{"formula": "As2Ca3Mg2S2", "sg": "R-3m", "xc": "r²SCAN", "V/N [Å3/atom]": 23}
{"formula": "F6TiW", "sg": "P-1", "xc": "r²SCAN", "V/N [Å3/atom]": 14}
{"formula": "Li13Mn4O12P7", "sg": "I-42m", "xc": "HSE06", "calculated smallest direct band-gap energy Eg,dir [eV]": 2.22, "theoretical density [g/cm³]": 2.72, "energy relative to the most stable decomposition products [meV/atom]": 43}
{"formula": "CO4Ti", "sg": "Pnma", "xc": "r2SCAN+rVV10", "V/N [Å3/atom]": 11}
{"formula": "MnO4Sn", "sg": "I41md", "xc": "r2SCAN+U", "current spin polarization along the optimal direction [%]": 0.00, "max. AM spin splitting [eV]": 0.00, "average AM spin splitting [eV]": 0.000, "energy of the lowest non-altermagnetic order relative to the lowest altermagnetic order [meV per magnetic atom]": -2.9}
{"formula": "Ag3F8", "sg": "P21/c", "xc": "HSE06", "calculated band-gap energy [eV]": 1.5}
{"formula": "ScIrZnGa", "sg": "F-43m", "case": "(100) surface", "xc": "r²SCAN", "surface energy [J/m2]": 1.2}
{"formula": "MgO6Ru2(10-12) surface", "sg": "P-31m", "xc": "r²SCAN", "surface energy [J/m2]": 0.9}